formula  symmetry  theory  result
LiBaCuAs2  I-4m2, No. 119  r2SCAN meta-GGA  formation energy -0.82 eV/atom
Sc5MgRh4  P4/mmm, No. 123  r2SCAN meta-GGA  B0 103 GPa
Sr3MnTi2O9  P-3m1  r²SCAN+U shifted to the HSE06 gap  refractive index extrapolated to infinite wavelength 2.28; high-frequency dielectric constant ε∞ 5.20; refractive index at 589 nm 2.39; long-wavelength refractive-index anisotropy 0.002; Δn at 589 nm 0.003; Abbe number (νd) 16
Cs2Ag2NpSe4  C2/m, No. 12  r²SCAN+rVV10  theoretical bandgap energy 0.76 eV